Simulation summary

Co4ZrMg in F-43m | PET-OMat-S (machine-learned potential) | volume: 13.4 Å³ per atom